First-principles data

an m-Hf0.5Zr0.5O2 (-111) slab in vacuum (P21/c, 6 cation layers) (Hf and Zr in alternate planes, bare, doped with 1 Ce for Hf per 44 Å² cell, dopants in the outermost cation layer) was studied in r²SCAN+rVV10 (remark: this method missed its lab check), where its segregation energy of cerium relative to the middle of the film, negative if favourable equals -1.080 eV per Ce.